Calculated properties

DD-RSH-CAM gives Nb(Al) in ordered Ga0.125Al0.875N (Cm, monoclinic) (atomically ordered alloy, substitution at the 4b Wyckoff site, 4 neighbouring N atoms, average site–N distance 1.89 Å) an E_ZPL (hole capture, initial charge +1) of 3.19 eV, an E_rel (h⁺ capture at q = +1) of 0.83 eV, an avg. phonon energy (h⁺ capture at q = +1) of 89 meV, a lower bound on the Huang–Rhys factor S for hole capture in charge state +1 of 9.3, a classical NMP hole-capture barrier (initial charge state +1) of 1.66 eV and an emission peak energy for radiative hole capture in charge state +1 of 2.35 eV. DFT-r2SCAN gives the (C(Ge)–F(i)) defect complex in diamond-cubic Ge (Fd-3m, cubic) (at the measured lattice, charge +1, Cs symmetry, atom: the defect's C, with 4 Ge as neighbours) an on-site force constant along the stiffest axis (all other atoms fixed) of 14.1 eV/Å², an intermediate principal value of the onsite force-constant tensor Φ_ii (all other atoms clamped) of 12.0 eV/Å² and a minimum principal value of the onsite force-constant tensor Φ_ii (all other atoms clamped) of 10.0 eV/Å². DFT-r2SCAN predicts that near-interface Zn_Hf in an a-HfO2/a-In3GaZn2O8 stack (at a depth of 0.1 Å in amorphous In3GaZn2O8 from interface 1, 6-fold coordinated by O) (remark: one site in one model; the glass itself may hold the carrier; involves a charge at which the stack's own anions bond to each other; the same calculation in HSE06 missed its lab check) has a thermodynamic charge-state transition energy (0/-2) measured from the valence band top of amorphous In3GaZn2O8 of 0.48 eV. DD-PBE0 on HSE06 geometries predicts that Pt on Zr's site in monoclinic ZrO2 (P21/c) (charge -1, spin 1/2, about C1 symmetry, nucleus: O with 1 Pt at 1.98 Å and 2 Zr at 2.02 to 2.15 Å, 1.98 Å from the atom with the most spin) (remark: this charge is never the stable one) has an a_iso(¹⁷O) of -7.86 MHz, a ¹⁷O dipolar hyperfine coupling T (A∥ = a_iso + 2T) of -2.16 MHz, a ¹⁷O quadrupole coupling constant of -5.68 MHz and a spin-up minus spin-down electron count in the atom's Voronoi cell of 0.011 electrons. r2SCAN+rVV10 predicts that a surface Ga atom (bonded to 3 N, and to O of the adsorbate; level with the adsorbate-free surface's top heavy atom) beside intact adsorbed acetylacetone (enol) on bare, unpassivated (10-10) GaN (adsorption density 1.01 nm⁻²) (remark: at best metastable, as a reacted form is lower) has a shortest Ga–N bond length of 1.86 Å, a distance from Ga to its farthest bonded N neighbor of 1.95 Å and a r(Ga_surf–O_ads) of 1.94 Å. HSE06 on r2SCAN geometries gives an H atom (neighbours Zn at 1.76 Å (which has 3 O), In at 2.02 Å (5 O), In at 2.37 Å (5 O); nearest O at 2.66 and 2.77 Å) at an O vacancy holding two H (charge +2; as one H on metal and a hydroxyl; the missing O was bonded to 2 In and 2 Zn; nearest metals Zn at 1.9 Å, In at 2.2 Å, In at 2.5 Å, Zn at 2.6 Å and Ga at 3.3 Å) in amorphous 1:1:2 indium-gallium-zinc oxide (remark: such values missed their lab check, which had only other elements; a learned potential made the glass) a C_Q (e²qQ/h) of ²H of 0.039 MHz and a quadrupole asymmetry parameter η of 0.19. harmonic transition-state theory on rev-vdW-DF2 predicts that the reaction Ni(acac)* → Ni(CH3C(O)CHC(CH2)O)* + H* on Si-terminated NiSi2(111) (acac: acetylacetonate) (remark: this method missed its lab check on barriers; the barrier may be too low, as DFT didn't follow the whole path) has a log10 k_fwd (s⁻¹) at 200 °C of 6.4, a log10 k_fwd (s⁻¹) at 300 °C of 7.5, a log10 k_fwd (s⁻¹) at 400 °C of 8.4 and a log10(k_rev/s⁻¹) at 300 °C, per site at unit coverages of 6.5. LC-ωPBE-D3(BJ)/SMD//B3LYP-D4 gives the aqueous oxidation of the Si-As bond of SiF3-AsH2 (a cluster model of arsenic-doped silicon) by H2O2 (3 further explicit waters, etchant at 1 mol/L, multistep oxidation) (remark: this method missed its lab check; the change with temperature is unreliable) a log10 of the Eyring rate constant per bond (s⁻¹) at 80 °C and 1 M etchant of -1.3. RPBE//rev-vdW-DF2 predicts that SiH2CH3(ads) on (Ni,Si)-terminated NiSi(111) with CH2CHCH2(ads) already present at 1.7 nm⁻² (simulation cell of 1.16 nm² in the surface plane) (remark: the same calculation in rev-vdW-DF2 missed its lab check on clean surfaces) has a formation energy relative to CH4(g), SiH4(g) and H2(g) of -0.06 eV and a change in adsorbate binding energy from the clean surface (positive = weakened, negative = strengthened) of 0.09 eV. DFT-r2SCAN gives Va(S) in zinc-blende ZnS (F-43m, cubic) (net spin moment: 1 μB for charge +1, 0 μB for charge 0) (remark: one charge is never the lowest (negative U)) an offset ΔQ of the potential energy curve minima for charge states +1 and 0 of 10.51 amu^½ Å and a largest single-atom relaxation between charge states +1 and 0 of 0.68 Å. DFT-HSE06 gives Cu(Si) in Si2CN4 (Aea2, orthorhombic) (remark: the carriers may be the host's own; a charge may not be stable; this method missed its lab check) a lower end of the stable charge-state range of -3 e. RPBE predicts that gold at the Σ17 (410)[001] symmetric tilt boundary in face-centered cubic copper (Γ = 1/0.79 atoms/nm²) (remark: the same calculation in r2SCAN missed its lab check) has a lowest segregation energy, referenced to a substitutional site in bulk Cu (negative values favour segregation) of -0.58 eV.